Formula	Space group	Theory	Incompressibility [GPa]
Al3B7O12N2	P3m1, No. 156	r²SCAN	256
orthorhombic niobium oxyphosphate	Pnma, No. 62	r²SCAN	150
MnFeSbO6	Pmn21	r²SCAN+U	202
MoLiO2	R-3m, No. 166	r²SCAN+U	101